* isolated C⁰–In⁰ atom pair, lowest state found, impact parameter b = 0, vs. Ecm: scalar-relativistic Hartree-Fock (remark: not checked against measurements) distance of closest approach at 1000 eV 0.4222 angstrom, distance of closest approach at 3000 eV 0.2696 angstrom
* isolated Se⁰–Kr⁰ atom pair, lowest state found, impact parameter b = 0, vs. Ecm: scalar-relativistic Hartree-Fock (remark: not checked against measurements) distance of closest approach at 1 eV 2.675 angstrom, distance of closest approach at 3 eV 2.174 angstrom, distance of closest approach at 10 eV 1.729 angstrom, distance of closest approach at 30 eV 1.434 angstrom, distance of closest approach at 100 eV 1.123 angstrom, distance of closest approach at 300 eV 0.849 angstrom
* an isolated pair of neutral Rb and Te atoms, lowest electronic state found, head-on collision, by centre-of-mass energy: scalar-relativistic LDA (remark: not checked against measurements) distance of closest approach at 1 eV 2.211 angstrom, distance of closest approach at 3 eV 2.084 angstrom, distance of closest approach at 10 eV 1.839 angstrom, distance of closest approach at 30 eV 1.552 angstrom, distance of closest approach at 100 eV 1.230 angstrom, distance of closest approach at 300 eV 0.947 angstrom
* isolated Ni⁰–Xe⁰ atom pair, lowest state found, impact parameter b = 0, vs. Ecm: scalar-relativistic Hartree-Fock (remark: not checked against measurements) distance of closest approach at 1000 eV 0.634 angstrom, distance of closest approach at 3000 eV 0.4549 angstrom
* isolated P⁰–Mn⁰ atom pair, lowest state found, impact parameter b = 0, vs. Ecm: scalar-relativistic ωB97M-V (remark: not checked against measurements) distance of closest approach at 1000 eV 0.4572 angstrom, distance of closest approach at 3000 eV 0.3015 angstrom
* an isolated pair of neutral Al and Se atoms, lowest electronic state found, head-on collision, by centre-of-mass energy: scalar-relativistic CCSD(T) (remark: not checked against measurements) distance of closest approach at 1000 eV 0.4816 angstrom, distance of closest approach at 3000 eV 0.3173 angstrom
* an isolated pair of neutral S and W atoms, lowest electronic state found, head-on collision, by centre-of-mass energy: scalar-relativistic MP2 (remark: not checked against measurements; lacks spin-orbit coupling, which matters here; less sure, as one determinant describes the pair poorly) distance of closest approach at 1 eV 1.626 angstrom
* isolated Se⁰–Hf⁰ atom pair, lowest state found, impact parameter b = 0, vs. Ecm: scalar-relativistic MP2 (remark: not checked against measurements; lacks spin-orbit coupling, which matters here) distance of closest approach at 1 eV 1.771 angstrom, distance of closest approach at 3 eV 1.721 angstrom, distance of closest approach at 10 eV 1.602 angstrom, distance of closest approach at 30 eV 1.415 angstrom, distance of closest approach at 300 eV 0.903 angstrom
* an isolated pair of neutral Ar and Ca atoms, lowest electronic state found, head-on collision, by centre-of-mass energy: scalar-relativistic MP2 (remark: not checked against measurements) distance of closest approach at 1 eV 2.386 angstrom, distance of closest approach at 3 eV 2.027 angstrom, distance of closest approach at 10 eV 1.677 angstrom, distance of closest approach at 30 eV 1.347 angstrom, distance of closest approach at 100 eV 0.983 angstrom, distance of closest approach at 300 eV 0.725 angstrom
* isolated K⁰–Cu⁰ atom pair, lowest state found, impact parameter b = 0, vs. Ecm: scalar-relativistic LDA (remark: not checked against measurements) distance of closest approach at 1 eV 1.737 angstrom, distance of closest approach at 3 eV 1.609 angstrom, distance of closest approach at 10 eV 1.402 angstrom, distance of closest approach at 30 eV 1.181 angstrom, distance of closest approach at 100 eV 0.919 angstrom, distance of closest approach at 300 eV 0.702 angstrom
* an isolated pair of neutral O atoms, lowest electronic state found, head-on collision, by centre-of-mass energy: scalar-relativistic r2SCAN (remark: not checked against measurements) distance of closest approach at 1 eV 0.922 angstrom, distance of closest approach at 3 eV 0.894 angstrom, distance of closest approach at 10 eV 0.827 angstrom, distance of closest approach at 100 eV 0.568 angstrom, distance of closest approach at 300 eV 0.4153 angstrom, distance of closest approach at 1000 eV 0.2492 angstrom
* isolated He⁰–Ca⁰ atom pair, lowest state found, impact parameter b = 0, vs. Ecm: scalar-relativistic LDA (remark: not checked against measurements) distance of closest approach at 1 eV 1.787 angstrom, distance of closest approach at 3 eV 1.458 angstrom, distance of closest approach at 10 eV 1.145 angstrom, distance of closest approach at 30 eV 0.846 angstrom, distance of closest approach at 100 eV 0.555 angstrom, distance of closest approach at 300 eV 0.3658 angstrom
* an isolated pair of neutral Mn and Kr atoms, lowest electronic state found, head-on collision, by centre-of-mass energy: scalar-relativistic Hartree-Fock (remark: not checked against measurements) distance of closest approach at 1 eV 2.647 angstrom, distance of closest approach at 3 eV 2.144 angstrom, distance of closest approach at 10 eV 1.723 angstrom, distance of closest approach at 30 eV 1.386 angstrom, distance of closest approach at 100 eV 1.058 angstrom, distance of closest approach at 300 eV 0.809 angstrom
* isolated Ta⁰–Pt⁰ atom pair, lowest state found, impact parameter b = 0, vs. Ecm: scalar-relativistic ωB97M-V (remark: not checked against measurements; lacks spin-orbit coupling, which matters here) distance of closest approach at 1 eV 1.798 angstrom, distance of closest approach at 3 eV 1.741 angstrom, distance of closest approach at 10 eV 1.619 angstrom, distance of closest approach at 30 eV 1.446 angstrom, distance of closest approach at 100 eV 1.214 angstrom
* an isolated pair of neutral Ti and Fe atoms, lowest electronic state found, head-on collision, by centre-of-mass energy: scalar-relativistic r2SCAN (remark: not checked against measurements; r2SCAN's free Ti atom has a configuration that isn't the lowest in CCSD(T)) distance of closest approach at 1 eV 1.362 angstrom, distance of closest approach at 3 eV 1.316 angstrom, distance of closest approach at 10 eV 1.215 angstrom, distance of closest approach at 30 eV 1.073 angstrom, distance of closest approach at 100 eV 0.873 angstrom
* isolated Sb⁰–Bi⁰ atom pair, lowest state found, impact parameter b = 0, vs. Ecm: scalar-relativistic r2SCAN (remark: not checked against measurements; lacks spin-orbit coupling, which matters here) distance of closest approach at 1 eV 2.085 angstrom, distance of closest approach at 3 eV 2.001 angstrom, distance of closest approach at 10 eV 1.826 angstrom, distance of closest approach at 30 eV 1.594 angstrom, distance of closest approach at 100 eV 1.305 angstrom
* isolated H⁰–La⁰ atom pair, lowest state found, impact parameter b = 0, vs. Ecm: scalar-relativistic PBE0 (remark: not checked against measurements) distance of closest approach at 1000 eV 0.2164 angstrom, distance of closest approach at 3000 eV 0.116 angstrom
* an isolated pair of neutral Co and Sr atoms, lowest electronic state found, head-on collision, by centre-of-mass energy: scalar-relativistic CCSD(T) (remark: not checked against measurements; less sure, as one determinant describes the pair poorly) distance of closest approach at 1 eV 2.088 angstrom, distance of closest approach at 3 eV 1.741 angstrom
* isolated Ga⁰–Y⁰ atom pair, lowest state found, impact parameter b = 0, vs. Ecm: scalar-relativistic PBE0 (remark: not checked against measurements) distance of closest approach at 1000 eV 0.610 angstrom, distance of closest approach at 3000 eV 0.4285 angstrom
* an isolated pair of neutral Sr and Rh atoms, lowest electronic state found, head-on collision, by centre-of-mass energy: scalar-relativistic Hartree-Fock (remark: not checked against measurements) distance of closest approach at 3 eV 1.989 angstrom, distance of closest approach at 10 eV 1.640 angstrom, distance of closest approach at 30 eV 1.397 angstrom, distance of closest approach at 100 eV 1.136 angstrom, distance of closest approach at 300 eV 0.910 angstrom, distance of closest approach at 1000 eV 0.667 angstrom
* isolated He⁰–Ru⁰ atom pair, lowest state found, impact parameter b = 0, vs. Ecm: scalar-relativistic CCSD(T) (remark: not checked against measurements; less sure, as one determinant describes the pair poorly) distance of closest approach at 3000 eV 0.1505 angstrom
* isolated Rb⁰–Ru⁰ atom pair, lowest state found, impact parameter b = 0, vs. Ecm: scalar-relativistic r2SCAN (remark: not checked against measurements) distance of closest approach at 1 eV 2.030 angstrom, distance of closest approach at 3 eV 1.853 angstrom, distance of closest approach at 10 eV 1.636 angstrom, distance of closest approach at 30 eV 1.409 angstrom, distance of closest approach at 100 eV 1.139 angstrom, distance of closest approach at 300 eV 0.905 angstrom
* isolated Ga⁰–Te⁰ atom pair, lowest state found, impact parameter b = 0, vs. Ecm: scalar-relativistic MP2 (remark: not checked against measurements) distance of closest approach at 1 eV 1.847 angstrom, distance of closest approach at 3 eV 1.768 angstrom, distance of closest approach at 10 eV 1.604 angstrom, distance of closest approach at 30 eV 1.386 angstrom, distance of closest approach at 100 eV 1.118 angstrom, distance of closest approach at 300 eV 0.889 angstrom
* an isolated pair of neutral O and Ge atoms, lowest electronic state found, head-on collision, by centre-of-mass energy: scalar-relativistic PBE0 (remark: not checked against measurements) distance of closest approach at 1 eV 1.244 angstrom, distance of closest approach at 3 eV 1.213 angstrom, distance of closest approach at 10 eV 1.133 angstrom, distance of closest approach at 30 eV 1.005 angstrom, distance of closest approach at 100 eV 0.805 angstrom, distance of closest approach at 300 eV 0.591 angstrom